Calculated properties

| crystal | functional | work of separation [J/m²] | shortest distance across [Å] | interface dipole [eV] |
|---|---|---|---|---|
| ZnTe (110) on Cu2ZnSiS4 (010) | r²SCAN+rVV10 | 0.487 | 2.54 | 0.0489 |